Simulation summary

With DFT-r2SCAN, we obtain for a Ga atom (bonded to 4 O; 3.83 Å from the defect) at an O vacancy (charge 0; the missing O was bonded to 2 Ga and 1 Zn; nearest metals Ga at 1.2 Å, Ga at 1.6 Å, Zn at 2.5 Å, Ga at 3.1 Å and Ga at 3.3 Å) in non-crystalline Ga-Zn oxide of metal composition Ga:Zn = 5:1 (remark: such values missed their lab check; a learned potential made the glass) a C_Q(⁷¹Ga) of -12.2 MHz and an asymmetry ηQ of the quadrupole coupling tensor of 0.66. Calculations on a Ga atom (bonded to 4 O; 2.23 Å from the defect) at interstitial H (charge -1; as H on metal; nearest metals Ga at 1.5 Å, Ga at 2.2 Å, Ga at 2.6 Å, Ga at 3.2 Å and Ga at 3.3 Å) in non-crystalline In-Ga oxide of metal composition In:Ga = 1:5 with LAK on r²SCAN geometries (remark: such values missed their lab check; a learned potential made the glass; usually not the lowest form at this charge) yield a C_Q(⁷¹Ga) of -17.0 MHz. Calculations on a Ga atom (bonded to 4 O; 2.92 Å from the defect) at interstitial H (charge -1; as H on metal; nearest metals Ga at 1.5 Å, Ga at 2.2 Å, Ga at 2.7 Å, Ga at 2.8 Å and Ga at 2.9 Å) in Ga2O3 in the amorphous state with HSE06 on r²SCAN geometries (remark: such values missed their lab check; a learned potential made the glass; usually not the lowest form at this charge) yield a C_Q(⁷¹Ga) of 40.0 MHz.